Calculated properties

Compound, Case, Functional, Remark, "Infrared intensity (per cell, field normal to the surface) [km/mol]"
alpha-cristobalite SiO₂ (101) surface carrying 4.9 × 10¹⁴ single silanols/cm², "band of the antisymmetric deformation of CH3 bonded to Hf (2 modes per cell) at the reacting site after the step O-H* + HfCp2Me2 → O-Hf(C5H5)2Me* + CH4, cell area 1.6 nm²", DFT (PBEsol), not checked against measurements; the product may have lower forms, 3.7